compound & space group & case & method & remark & result \\
\hline
Ge on In's site beside a vacancy of Se in free-standing monolayer InSe & - & - & dielectric-dependent range-separated hybrid r2SCAN & the defect holds the carrier little better than the perfect sheet does; such values missed their lab check & E(2+/+) - E$_{VBM}$ 0.03 eV; E$_{CBM}$ - E(2+/+) 3.15 eV; defect level ε(+2/+1) with respect to the vacuum level -6.92 eV \\
Al dissolved interstitially in a-SiCN:H with 39% H & - & average of the lowest-energy sites of the cells & DD-PBE0 on r2SCAN geometries & not checked against measurements; the glass is a bond-switching model & E(3+/+) - E$_{VBM}$ 0.88 eV \\
Pd on W's site in free-standing monolayer 2H-WSe2 & - & - & rev-vdW-DF2 & such values missed their lab check & E(+/0) - E$_{VBM}$ 0.20 eV; E$_{CBM}$ - E(+/0) 1.40 eV; defect level ε(+1/0) with respect to the vacuum level -5.11 eV; E(0/-) - E$_{VBM}$ 1.00 eV; E$_{CBM}$ - E(0/-) 0.60 eV; defect level ε(0/-1) with respect to the vacuum level -4.31 eV \\
zinc-blende CdS & F-43m & Mo on Cd's site & HSE06 & less sure for a partly filled d or f shell & E(2+/+) - E$_{VBM}$ 1.33 eV; E$_{CBM}$ - E(2+/+) 0.78 eV; E(+/0) - E$_{VBM}$ 1.96 eV; E$_{CBM}$ - E(+/0) 0.15 eV \\
Mn substitutional at the Mo site of freestanding single-layer 2H-MoTe$_{2}$ & - & - & r2SCAN+rVV10+SOC & such values missed their lab check & E(-/2-) - E$_{VBM}$ 1.47 eV; E$_{CBM}$ - E(-/2-) -0.44 eV; defect level ε(-1/-2) with respect to the vacuum level -3.47 eV \\
bixbyite In2O3 & Ia-3 & Na on In's site, on the 24d site with 6 O neighbours at a mean 2.19 Å & r2SCAN with HSE06 band edges + a polaron self-interaction correction & a charge may not be stable; the host's gap may be too narrow; the carriers probably lie mostly on the host's atoms & E(0/-) - E$_{VBM}$ 1.51 eV; E$_{CBM}$ - E(0/-) 1.09 eV; E(-/2-) - E$_{VBM}$ 1.52 eV; E$_{CBM}$ - E(-/2-) 1.08 eV \\
4H-carborundum & - & carbon-site lanthanum, site 2b, first coordination shell 4 × Si, average site–Si distance 1.88 Å & DD-RSH-CAM & less sure for a partly filled d or f shell; this method missed its lab check & E(3+/2+) - E$_{VBM}$ 1.10 eV; E$_{CBM}$ - E(3+/2+) 2.24 eV; E(0/-) - E$_{VBM}$ 2.36 eV; E$_{CBM}$ - E(0/-) 0.97 eV \\
monoclinic hafnium dioxide & #14 & hafnium-site silicon, N↑ − N↓ equivalent to 1 μB at q = -1 and 0 μB at q = -2 & HSE06 & - & E(-/2-) - E$_{VBM}$ 5.00 eV; E$_{CBM}$ - E(-/2-) 0.72 eV \\
C_Se point defect in unsupported puckered 2D GeSe & - & - & r2SCAN+rVV10 & such values missed their lab check & E(0/-) - E$_{VBM}$ 0.91 eV; E$_{CBM}$ - E(0/-) 0.70 eV; defect level ε(0/-1) with respect to the vacuum level -4.08 eV; E(-/2-) - E$_{VBM}$ 1.71 eV; E$_{CBM}$ - E(-/2-) -0.10 eV; defect level ε(-1/-2) with respect to the vacuum level -3.28 eV \\
2H-molybdenum(IV) sulfide & - & sulfur-site tin & DD-RSH-CAM & a charge may not be stable & E(+/0) - E$_{VBM}$ 0.04 eV; E$_{CBM}$ - E(+/0) 1.43 eV \\
anatase (titanium(IV) oxide) & - & tungsten in an interstitial position & r2SCAN with HSE06 band edges & a lower state may be missing; spin-orbit coupling matters here, and is left out; less sure for a partly filled d or f shell; the host's gap is unsure & E(4+/2+) - E$_{VBM}$ 3.13 eV; E$_{CBM}$ - E(4+/2+) 0.50 eV \\
sinoite (disilicon dinitride oxide) & - & silicon-site chromium & DD-RSH-CAM & less sure for a partly filled d or f shell; a charge may not be stable; the carriers may be the host's own; the host's gap may be too wide; this method missed its lab check & E(2+/+) - E$_{VBM}$ 0.20 eV; E$_{CBM}$ - E(2+/+) 7.91 eV \\
rocksalt magnesium monoxide & - & platinum in an interstitial position & G₀W₀@r2SCAN + r2SCAN relaxation energies & a lower state may be missing; spin-orbit coupling matters here, and is left out; less sure for a partly filled d or f shell; an unsure finite-size correction; the host's gap may be too narrow; not converged with the cell's size; not checked against measurements & E(2+/+) - E$_{VBM}$ 3.01 eV \\
W_S in freestanding 1L WS$_{2}$ (2H phase, biaxial strain ε = +2%) & - & - & rev-vdW-DF2 & such values missed their lab check & E(+/0) - E$_{VBM}$ 0.39 eV; E$_{CBM}$ - E(+/0) 1.06 eV; defect level ε(+1/0) with respect to the vacuum level -5.48 eV; E(0/-) - E$_{VBM}$ 1.51 eV; E$_{CBM}$ - E(0/-) -0.06 eV; defect level ε(0/-1) with respect to the vacuum level -4.36 eV \\
rutile magnesium difluoride & - & chlorine in an interstitial position & DD-RSH-CAM & a lower state may be missing; the host's gap may be too wide; this method missed its lab check & E(+/-) - E$_{VBM}$ 6.56 eV; E$_{CBM}$ - E(+/-) 7.65 eV \\
beta-trisilicon tetranitride & - & oxygen–carbon defect pair ($\mathrm{O_{N}}$–$\mathrm{C_{Si}}$), charge-state-specific ground-state geometry & DD-r2SCAN & its two charges lie on unlike sites or axes; not checked against measurements & E(0/-) - E$_{VBM}$ 4.60 eV; pressure coefficient of ε(0/-1) − E$_{V}$ 12 meV/GPa; pressure coefficient of the (0/-1) transition level relative to the conduction band, as depth below the CBM 2 meV/GPa \\